Computed values

tetragonal CeSnO4 (P4/mmm), 1:1 superlattice | SevenNet-0 (machine-learned potential) | E_form -2.37 eV/atom
tetragonal BaMg2Ag4 (I4/mmm) | GGA-PBEsol | mean atomic volume 21.6 Å³ per atom
tetragonal MgSc3FeCo (I4/mmm) | GGA-PBEsol | mean atomic volume 17.3 Å³ per atom
tetragonal Zn5Ag (P4/mmm) | r2SCAN+SOC | density of states N(E) averaged over approximately E_F ± 0.2 eV 0.292 states/eV per atom
tetragonal Mg2Zr2Al (I4/mmm) | HSE12 | density of states N(E) averaged over approximately E_F ± 0.2 eV 0.501 states/eV per atom
Mn6MoW2 (Fmmm) | PBEsol+DMFT | max. long-lived d moment (PM state) 2.051 Bohr magnetons | maximum instantaneous local moment of a d shell 2.774 Bohr magnetons
orthorhombic SnTe2 (tin ditelluride) (Pnnm) | optB88-vdW | mean atomic volume 37.2 Å³ per atom
rhombohedral Ta6CSb (R-3) | r²SCAN | E_form -0.12 eV/atom
trigonal NbReSe2Te2 (P3m1) | r2SCAN+rVV10 | min. optical phonon freq. at Γ (imag. as negative) 23.20 1/cm
trigonal PbRuTeO6 (P312), under 5 GPa | CAM-B3LYP | max. atomic spin moment m_s 1.325 Bohr magnetons
monoclinic ordered Hg0.25Zn0.75Se0.5Te0.5 (Pm) | BEEF-vdW | E_form -0.44 eV/atom
trigonal ordered Ba0.5Sr0.5ZnIn (P-3m1) | r²SCAN | E_form -0.43 eV/atom
hexagonal CaAuSi (P-6m2) | rev-vdW-DF2 | calculated bandgap energy 0.00 eV
TaW5Ti2 (I4/mmm) | EAM (force field) | bulk modulus B_0 228 GPa
monoclinic MgPb2Br5Cl (Cm) | PET-OMat-S (machine-learned potential) | modulus of rigidity (Hill average) 4.39 GPa | aggregate Young's modulus Y (VRH) 10.79 GPa | ν_H 0.227 | longitudinal wave velocity of the polycrystalline aggregate 1.613 km/s | transverse acoustic velocity v_T in polycrystalline form 0.958 km/s | Θ_D (elastic) 97.82 K
tetragonal MgSnN2 (magnesium tin nitride) (I-42d) | GGA-PBEsol (remark: doubtful) | ε(0) 10.5
orthorhombic Nb2MoAl9 (Fmmm) | MS2 | density of states N(E) averaged over approximately E_F ± 0.4 eV 0.328 states/eV per atom
tetragonal Zn4GeSe5 (I4) | HSEsol | electron effective mass m* 0.24 m_0
HfPt2Zn (P4/mmm) | r²SCAN | mean atomic volume 16.1 Å³ per atom
tetragonal Y2CoZnC (P4/mmm) | r²SCAN | density of states N(E) averaged over approximately E_F ± 0.2 eV 0.554 states/eV per atom | ħω_p (directional average) 4.068 eV | intraband plasma frequency ω_p (E ∥ ab) 3.421 eV | unscreened plasma frequency along c 5.123 eV | orientationally averaged ρλ figure of merit 13.35 10⁻¹⁶ Ω m² | ab-plane ρ × λ 19.03 10⁻¹⁶ Ω m²
orthorhombic WHfSi2 (Imm2) | GGA-PBEsol | density of states N(E) averaged over approximately E_F ± 0.2 eV 0.351 states/eV per atom | mean Fermi velocity ⟨v_F⟩ 5.385 10⁵ m/s | modulus of rigidity (Hill average) 47.07 GPa | aggregate Young's modulus Y (VRH) 129.6 GPa | ħω_p (directional average) 4.473 eV | orientationally averaged ρλ figure of merit 15.51 10⁻¹⁶ Ω m²
monoclinic ordered Hf0.5Zr0.5Au2CuZn2 (C2/m) | SevenNet-l3i5 (machine-learned potential) (remark: doubtful: it relaxed to a cell whose proportions differ from the given one's by over 8%) | transverse acoustic velocity v_T in polycrystalline form 1.082 km/s | Θ_D (elastic) 143.1 K
MgTiN2 (Pnma) | PET-OMat-S (machine-learned potential) | isotropic average of the lattice thermal conductivity tensor at 300 K 17.25 W m⁻¹ K⁻¹ | average κ_L at 300 K (isotopically pure) 17.52 W m⁻¹ K⁻¹
cubic HfTa3CN3 (Pm-3m) | PET-OMAD-S (machine-learned potential) | mean atomic volume 10.8 Å³ per atom